Within DFT-PBEsol, Al4 Sb4 Te1 Zn1 in R3m (remark: doubtful) is found to have a CBM effective mass of 0.14 m₀.
Pd1 Pt2 Se6 in P-31m (33% unlike-species pairs, P-31m ordering) was studied in optB88-vdW, where its N(E) within ~0.4 eV of EF equals 0.319 states/eV per atom.